Computed values

When SrCrN2 [P21/c] is calculated with r2SCAN, the volume per atom is 14.8 Å³/atom.
When DyPdZn [P-62m] is calculated with r2SCAN, the volume per atom is 19.3 Å³/atom.
When MgPd2Zn2Ga2 [R-3m] is calculated with r2SCAN, the volume per atom is 15.7 Å³/atom.
When SrAu6Ga4 [P-6m2] is calculated with r2SCAN, the volume per atom is 18.9 Å³/atom.
We ran r2SCAN+rVV10 on CsRb2MgCl5 [Immm] and found that its volume per atom is 30.9 Å³/atom.
When Zn4GaAl7 [P-3m1] is calculated with r2SCAN, the volume per atom is 15.6 Å³/atom.
We ran r2SCAN on GdPtAs [P63/mmc] and found that its volume per atom is 20.6 Å³/atom.
We ran r2SCAN+rVV10 on Y3Se2 [P-3m1] and found that its volume per atom is 26.2 Å³/atom.
We ran r2SCAN+rVV10 on Cu3P4S3I3 [Pnma] and found that its volume per atom is 25.6 Å³/atom.
When Mg2Hf3Ag2 [Cmmm] is calculated with r2SCAN, the volume per atom is 20.9 Å³/atom.
We ran r2SCAN+rVV10 on Ba5Bi2AsO [Cmc21] and found that its volume per atom is 39.5 Å³/atom.
We ran r2SCAN on Al(SeO4)F [C2/c] and found that its volume per atom is 12.0 Å³/atom.
When Ti11Rh4Pd9 [Cmmm] is calculated with r2SCAN, the volume per atom is 15.4 Å³/atom.
When YHfSi [P4/nmm] is calculated with r2SCAN, the volume per atom is 22.4 Å³/atom.
When C18H14ClNO2 [P21] is calculated with r2SCAN+rVV10, the volume per atom is 10.0 Å³/atom.
When Cu2Sb2S5 [C2/m] is calculated with r2SCAN+rVV10, the volume per atom is 21.6 Å³/atom.
When La5Ru2Au2 [Cmce] is calculated with r2SCAN, the volume per atom is 26.8 Å³/atom.
We ran r2SCAN on Li3BiS3 [R-3] and found that its volume per atom is 20.4 Å³/atom.
When Mg3Au2Al7 [R-3m] is calculated with r2SCAN, the volume per atom is 18.2 Å³/atom.
When NaPuCl5 [C2/c] is calculated with r2SCAN+rVV10, the volume per atom is 27.2 Å³/atom.
We ran r2SCAN on YMg3Al8 [P3m1] and found that its volume per atom is 18.8 Å³/atom.
When Y2CuZn [P4/mmm] is calculated with r2SCAN, the volume per atom is 21.7 Å³/atom.
When Co15O28 [P-1] is calculated with r2SCAN+U, the volume per atom is 10.4 Å³/atom.
When Sr4Ca3Ag2 [C2/m] is calculated with r2SCAN, the volume per atom is 41.5 Å³/atom.